crystal	space group	case	method	remark	configurational energy (P-43m ordering taken as zero) [meV/atom]
orthorhombic Sn₃SiC₄	Amm2	Ima2 ordered phase	HSE06	doubtful: it includes the strain energy of another functional's geometry	34.19
cubic Al₄Sb₃P	P-43m	P-42m ordered phase	PBEsol	-	0.000
cubic ZnCd₃S₄	P-43m	P-42m ordered phase	PBEsol	doubtful: it includes the strain energy of another functional's geometry	0.016
cubic Zn₃HgTe₄	P-43m	P-42m ordered phase	PBE+D4	doubtful: it includes the strain energy of another functional's geometry	-0.051
orthorhombic Ag₃NbSe₄	Ima2	-	revPBE	doubtful: it includes the strain energy of another functional's geometry	218.9
orthorhombic Al₃InN₄	Amm2	Ima2 ordered phase	PBE	-	22.43